Simulation summary

MACE-MPA-0 (machine-learned potential) run on La5Cu4Zn (space group P4/mmm), (110) surface, 10.2 Å film finished: surface energy = 0.66 J/m2
DFT (LDA) run on IrMg4PtSi2 (space group P-6m2, #187), (11-20)-oriented surface, 8.4 Å thick (remark: doubtful: it includes the strain energy of another functional's geometry) finished: surface energy = 1.52 J/m2
HISS run on ordered ZnS0.4Se0.2Te0.4 (space group I-4m2, #119), (100)-oriented surface, 6.1 Å thick (remark: doubtful: it includes the strain energy of another functional's geometry) finished: surface energy = 0.40 J/m2
SevenNet-l3i5 (machine-learned potential) run on Ag2AsAu2F (space group Fdd2, #43), (010)-oriented surface, 10.7 Å thick finished: surface energy = 0.03 J/m2
SCAN+rVV10 run on Cu8As (space group I4/mmm), (110) surface, 10.8 Å film (remark: doubtful: it includes the strain energy of another functional's geometry) finished: surface energy = 2.00 J/m2
HISS run on HfS (space group I41md), (110) surface, 8.3 Å film (remark: doubtful: it includes the strain energy of another functional's geometry) finished: surface energy = 1.79 J/m2
HISS run on PoY (space group Fm-3m, #225), (001)-oriented surface, 15.6 Å thick (remark: doubtful: it includes the strain energy of another functional's geometry) finished: surface energy = 0.11 J/m2
optB88-vdW run on Ag2Ba4N (space group P21/m, #11), (010)-oriented surface, 3.8 Å thick (remark: doubtful: it includes the strain energy of another functional's geometry) finished: surface energy = 0.42 J/m2
DFT (PBEsol) run on ordered Ga0.5Al0.5P (space group P2/m, #10), (001)-oriented surface, 6.5 Å thick finished: surface energy = 0.82 J/m2
PET-OMat-S (machine-learned potential) run on IrNbSr (space group P4/nmm, #129), (100)-oriented surface, 6.8 Å thick finished: surface energy = 1.18 J/m2
EAM (force field) run on Ta5W (space group P4/mmm, #123), (110)-oriented surface, 6.9 Å thick finished: surface energy = 2.04 J/m2
PET-OMat-S (machine-learned potential) run on Au2InLu2 (space group P4/mbm, #127), (100)-oriented surface, 7.7 Å thick finished: surface energy = 1.18 J/m2